DFT results

A Cl atom (in ClW; bonded to W) of reacted WCl5 (split into ClW (on Mo) and 4 × Cl (on Mo)) on bare Mo(110) (coverage 0.89 per nm²) was studied in r²SCAN on r²SCAN+rVV10 geometries (remark: other products may be lower; a charge-transfer final state, so the main line may lie higher), where its final-state partial charge on Cl from Bader analysis, including the charge of the core hole equals 0.01 e and its increase in the adsorbate's Bader electron population with the core hole (an overestimate of the charge transfer) equals 0.92.
a slab model of the monoclinic Hf0.5Zr0.5O2 (-111) surface (P21/c, free-standing, 2 cation layers) (Hf and Zr in alternate planes, with 4 × (O replaced by 2 F) on each face per 44 Å² cell) was studied in r²SCAN+rVV10 (remark: not checked against measurements; it may have no barrier to the lower form; only metastable), where its mean bond length of F bound to 1 cation (at the face with the higher vacuum level) equals 1.89 Å, its mean Bader charge of F bound to 1 cation (at the face with the higher vacuum level) equals -0.65 e, its mean M–(μ_2-F) bond distance on the face with the higher vacuum energy level equals 2.08 Å, its mean Bader charge on F atoms coordinated to 2 cations on the higher-vacuum-level face equals -0.71 e, its mean M–(μ_3-F) bond distance on the face with the higher vacuum energy level equals 2.22 Å and its mean Bader charge on F atoms coordinated to 3 cations on the higher-vacuum-level face equals -0.76 e.
the F-transfer step from adsorbed BH2F to the W(110) surface, BH2F* → BH2* + F* was studied in non-spin-polarized r²SCAN+rVV10//rev-vdW-DF2 (remark: the same calculation in rev-vdW-DF2 missed its lab check; these minima needn't be the lowest), where its forward activation energy from the local minimum immediately preceding the transition state equals 0.503 eV and its barrier of the reverse reaction from the nearest minimum on the product side of the transition state equals 0.576 eV.
Within HSE06 on r²SCAN geometries, an O atom (bonded to 2 In and 1 Zn; 3.80 Å from the defect) at interstitial H (charge -1; as a hydroxyl; nearest metals In at 2.6 Å, Zn at 2.7 Å, In at 2.7 Å, In at 2.7 Å and In at 2.8 Å) in amorphous InGaZnO_x (In/Ga/Zn molar ratio 2/1/2) (remark: such values missed their lab check; a learned potential made the glass; it may ionize in a larger cell; metals trap two of the electrons, and in HSE06 such forms are almost never as stable as charge +1; includes a lasting rearrangement of the glass; the sign means little, as η is near 1) is found to have a NQCC C_Q for ¹⁷O of -4.64 MHz.
Within HSE06 on r²SCAN geometries, a Ga atom (bonded to 4 O; 3.46 Å from the defect) at interstitial H (charge +1; as a hydroxyl; nearest metals In at 2.5 Å, In at 2.7 Å, In at 2.7 Å, Zn at 2.7 Å and Ga at 2.7 Å) in amorphous InGaZnO4 cooled from the melt at 3 K/ps (remark: such values missed their lab check; a learned potential made the glass) is found to have a C_Q (e²qQ/h) of ⁷¹Ga of 9.7 MHz.
Within r²SCAN on HSE06 geometries, an Y substitutional in silicon (charge 0, spin 1/2, about C1 symmetry, nucleus: Si with 4 Si at 2.35 to 2.36 Å, 5.33 Å from the atom with the most spin) (remark: sensitive to the k-mesh) is found to have a Voronoi atomic spin population ρ of 0.026 electrons.
Within GGA-PBEsol, Ag on Cu's site at the 1/2⟨110⟩ edge dislocation in Cu in Fm-3m (Burgers vector 1/2⟨110⟩, line along ⟨112⟩, glide plane (111), one defect per 8.7 Å of line) (remark: the same calculation in r2SCAN missed its lab check) is found to have a defect–dislocation binding energy, positive for attraction of 0.28 eV.
Within harmonic transition-state theory on rev-vdW-DF2, the reaction cyclo[C(C)CCHC(CC)CHCH]* → CCHC(CC)CHCHCC* on Ru(0001) precovered with 9.8 O per nm² (1.02 nm² cell) (remark: this method missed its lab check on clean surfaces' barriers; the layer rearranges into a higher form than its reference, and a lower one may exist; an adsorbed state may be short-lived) is found to have a log10 kr (s⁻¹) for the reverse reaction at 300 °C of 6.3.
The reaction N-H* + MoCl5 → N-MoCl4* + HCl at a full inhibitor layer of pivalic acid (bound by tBuCOOH + NH2* → C5H9O2* + NH3; 3.4 per nm²), less one molecule per cell, on a-Si3N4 surface bearing 4.3 NH2 groups and 4.3 NH groups per nm² (1.16 nm² cell, gas at 10 Pa) was studied in transition-state theory on rev-vdW-DF2//r²SCAN+rVV10 (remark: not checked against measurements; from a constrained structure, not a true saddle; its edge-sharing tetrahedra may be unusually reactive; one patch of a glass that a learned potential made; the slab has a lower form; the true top may be higher; with estimated vibrations), where its log10(net TOF / s⁻¹) at 250 °C, without competing reactions equals 0.9, its log10(net TOF / s⁻¹) at 400 °C, without competing reactions equals 1.0 and its log10(net TOF / s⁻¹) at 550 °C, without competing reactions equals 0.8.
Within rev-vdW-DF2, ring-C6 adsorbed on Si-terminated tetragonal MoSi2(112) (ring-C6: a ring of bare carbon atoms) (remark: a pose that displaces a surface atom is lower) is found to have a closest C(ads)–Si(surf) contact of 1.83 Å, a closest C(ads)–Mo(surf) contact of 2.32 Å and a largest C-C bond length inside the adsorbate of 1.42 Å.
rutile TiO2 with 1 Ti replaced by Sc and 1 O by F in a supercell of 16 formula units (lowest arrangement found, stress-free, space group Cm, the ideal rutile cell's axes a ≤ b) was studied in LDA (remark: the same calculation in PBEsol on the r2SCAN+rVV10 structure missed its lab check), where its clamped-ion permittivity ε∞,a equals 6.97, its b-axis optical permittivity equals 6.97 and its high-frequency relative permittivity parallel to the c axis equals 8.31.
Within rev-vdW-DF2, AlH3(N(CH3)3) adsorbed on Al-terminated θ-CuAl2(001) (remark: this method missed its lab check on binding energies) is found to have a free energy of adsorption with harmonic vibrational contributions at 200 °C and 10 Pa of -0.38 eV, a free energy of adsorption with harmonic vibrational contributions at 300 °C and 10 Pa of -0.10 eV and a free energy of adsorption with harmonic vibrational contributions at 400 °C and 10 Pa of 0.17 eV.
A C atom (bonded to 3 H and C) of intact adsorbed EtOH on bare, unpassivated (110) GaAs (coverage 0.74 per nm²) was studied in r²SCAN+rVV10, where its length of the C–H bond equals 1.09 Å, its d(C–C) equals 1.51 Å and its Δz above the uppermost heavy atom of the adsorbate-free surface equals 3.3 Å.
the reactant complex of the gas-phase oxidative addition CoCp(CO) + CH3OH → CoH(CH3O)Cp(CO) (triplet) was studied in PBE0-D3(BJ)//ωB97X-D3(BJ) (remark: not checked against measurements), where its H − H(separated reactants) at 298 K equals -34.4 kJ mol⁻¹.
Within HSE06-D3(BJ)//r²SCAN+rVV10, the reaction O-SiHCl2* + H → O-SiHCl* + HCl (ligand's removal by a hydrogen atom; following O-H* + SiHCl3 → O-SiHCl2* + HCl; the grafted Si is bonded to one O of the surface) on α-cristobalite SiO2(101) with a single-silanol density of 4.9 nm⁻² (1.63 nm² cell) is found to have a vacuum-referenced LUMO level of the slab after the step and desorption of any gaseous product of -3.15 eV.
An O atom (bonded to 2 Ga and 1 Zn; 3.25 Å from the defect) at interstitial H (charge -1; as a hydroxyl; nearest metals Zn at 2.5 Å, Ga at 2.6 Å, Zn at 2.6 Å, Zn at 2.6 Å and Zn at 2.6 Å) in a-Ga-Zn-O (cation ratio Ga:Zn = 1:1) was studied in LAK on r²SCAN geometries (remark: such values missed their lab check; a learned potential made the glass; it may ionize in a larger cell; metals trap two of the electrons, and in HSE06 such forms are almost never as stable as charge +1; includes a lasting rearrangement of the glass), where its NQCC C_Q for ¹⁷O equals 4.14 MHz.